Computed values

r2SCAN+rVV10//rev-vdW-DF2 run on CH3CH(CH3)OH* → CH3CH(CH3)O* + H* on EtCp-precovered Ru(0001) (1.9 EtCp/nm²), slab area 1.59 × 10⁻¹⁴ cm² per cell (remark: the same calculation in rev-vdW-DF2 missed its lab check on clean surfaces' barriers; the clean surface's cell may differ in width) finished: transition-state destabilization relative to the clean surface, both energies referenced to the gas (positive = less stable) = -0.05 eV